Simulation summary

Formula, System, Functional, Remark, Vertical (-4 → -3) level relative to the valence band maximum of 4H-SiC [eV], Franck-Condon shift in the final state of the -4 → -3 charge transition [eV], "1D configuration coordinate offset ΔQ, charge states -3/-4 [amu^½ Å]"
"Si vacancy close to the SiO₂/4H-SiC interface, SiO₂ covering both polar faces of the 4H-SiC", "0.7 Å into the 4H-SiC from interface 1, the Si face, (0001), of 4H-SiC against SiO2, at a site bonded to 3 C + 1 O", DFT-HSE06, one site in one model; one charge is only metastable; not converged with the cell's size; this method missed its lab check, 3.02, 0.43, 1.1